Simulation summary

Formula & Space group & Method & Remark & Formation energy [eV per atom] \\
\hline
Al$_{2}$ZnZr$_{3}$ & P4/mmm & optPBE-vdW & - & -0.39 \\
Pb3SeTe2 & P-3m1 & optB88-vdW & doubtful: it includes the strain energy of another functional's geometry & -0.47 \\
Ge$_{2}$HfNb$_{2}$Zr & I4mm & r2SCAN+SOC & - & -0.74 \\
AgBrI$_{3}$Na$_{3}$ & Pm$\bar{3}$m & r²SCAN & - & -1.35 \\
Ir2Ag5 & C2/m & PET-OMat-S (machine-learned potential) & - & 0.32 \\
Ag2ZnPbO4 & I-4 & GGA-PBEsol & - & -0.59 \\
Y2Ag2TeSSe2 & Cm & r²SCAN & - & -1.38 \\
Ti2IrNiCu2Al2 & P-4m2 & LDA & doubtful: it includes the strain energy of another functional's geometry & -0.57 \\
InN$_{4}$Sc$_{2}$Y & Pmmm & GGA-PBEsol & - & -1.38 \\
CdF$_{2}$H$_{2}$O$_{2}$Zn & Pm & GGA-PBEsol & - & -1.60 \\
TiMo2 & Cmmm & PET-OMAD-S (machine-learned potential) & - & -0.10 \\
AsCu$_{2}$ & P4/nmm & HSE & doubtful: it includes the strain energy of another functional's geometry & -0.03 \\
InVZr$_{2}$ & P4/mmm & GGA-PBEsol & - & -0.11 \\
Ac$_{2}$MgO$_{4}$ & I4/mmm & SCAN & doubtful: it includes the strain energy of another functional's geometry & -3.50 \\
AgKTe & P$\bar{6}$m2 & RPA@r2SCAN & - & -0.73 \\
BiGa$_{2}$O$_{8}$Sb & Cmmm & r²SCAN & - & -1.57 \\